DFT results

| compound | symmetry | case | method | remark | result |
|---|---|---|---|---|---|
| monoclinic U₂Rb₃S₇ | C2/m | - | r2SCAN+rVV10 | - | shortest U–S distance 2.43 Å; shortest Rb–S distance 3.47 Å |
| monoclinic IrRh₂Te₆ | C2/m | 193Ir nuclear gamma resonance (NGR) spectrum | r2SCAN | - | quadrupole splitting ΔEQ of Ir 1.37 mm/s; Vzz at the Ir nucleus 8.73 ×10²¹ V/m²; (Vxx − Vyy)/Vzz at the Ir site 0.35 |
| Ba2Zr7O16 | R-3 | holes | HSE06+SOC | - | maximum S²σ/τ at room temperature 7.0 ×10¹⁰ W/(m K² s); maximum S²σ/τ at 600 K 19 ×10¹⁰ W/(m K² s); maximum S²σ/τ at 900 K 23 ×10¹⁰ W/(m K² s) |
| Sr8PdGa2 | C2/m | - | r2SCAN | - | absolute value of the nuclear quadrupole coupling constant of gallium 20.0 MHz; highest Ga NQR frequency 10.9 MHz |
| tetragonal Al₅Ni₄Fe | P4/mmm | - | r2SCAN+SOC | - | orbital moment per Fe atom (M ∥ c) 0.054 μB; mL(Fe) with spins along the a direction 0.056 μB |
| sulphotsumoite (Bi₃Te₂S) | - | - | r2SCAN+SOC | The undoped crystal's own electrons and holes change the coefficient by 10 μV/K or more up to 10¹⁹ per cm³ at 300 K, up to 10²⁰ at 600 K and up to 10²⁰ at 900 K, and the second set's often at heavier doping and lower temperature too. Those values hang on the gap, and on giving electrons and holes the same relaxation time. r2SCAN usually makes a gap too narrow. HSE06 gives these bands a gap of 0.04 eV | thermoelectric power of the undoped crystal parallel to the a axis at 900 K 8 μV K⁻¹; undoped c-axis Seebeck coefficient at room temperature -29 μV K⁻¹; undoped c-axis Seebeck coefficient at 600 K -149 μV K⁻¹; undoped c-axis Seebeck coefficient at 900 K -165 μV K⁻¹ |
| double perovskite IrMgCa₂O₆ | - | - | r2SCAN | - | Vzz at the Ir nucleus -1.85 ×10²¹ V/m²; (Vxx − Vyy)/Vzz at the Ir site 0.31; absolute value of the nuclear quadrupole coupling constant of iridium 36.5 MHz; highest Ir NQR frequency 18.6 MHz |
| monoclinic CoNaPO₄ | P2₁/c | at a temperature of 300 K | r2SCAN+U | - | phonon thermal conductivity in the a direction inside one 100 nm grain 1.6 W m⁻¹ K⁻¹; lattice thermal conductivity along the b axis within a single 100 nm grain 1.8 W m⁻¹ K⁻¹; lattice thermal conductivity along the c axis within a single 100 nm grain 2.0 W m⁻¹ K⁻¹ |